Calculated properties

When CsNb2O4 (#26) is calculated with r2SCAN, the energy of formation is -2.56 eV/atom. When F25Fe5MnZr2 (#25) is calculated with r2SCAN, the largest atomic moment is 3.96 μB, the magnetisation is 0.00 T, the size of the spin polarisation at Fermi level is 2 % and the lead of parallel spins over the best other order is -109 meV per magnetic atom. We ran PBE on Sc6ZrAs3 (P63mc) and found that its net moment is 0.00 μB/atom. In the lab, S (Fddd) shows a band gap of 2.6 eV (300 K). When sulphur (#148) is calculated with HSE06, the theoretical band gap is 2.89 eV. When Cs2O2Pb (#2) is calculated with r2SCAN+rVV10, the volume is 27.6 Å³/atom. When LaPd2Si (#62) is calculated with r2SCAN, the volume is 19.2 Å³/atom. We ran r2SCAN on Sc3Co2Cd (P4/mmm) and found that its theoretical band gap is 0.00 eV. When Cd13Sb10 (#2) is calculated with r2SCAN+rVV10, the energy of formation is -0.06 eV/atom.